## Pt6NiGe in Fmmm
r2SCAN results
occupation n_3d per Ni atom: 8.7
occupied Ni 3d band center relative to the Fermi level: -1.92 eV
occupation n_5d per Pt atom: 9.0
occupied Pt 5d band center relative to the Fermi level: -3.33 eV
occupation n_4s per Ge atom: 1.4
occupied Ge 4s band center relative to the Fermi level: -9.98 eV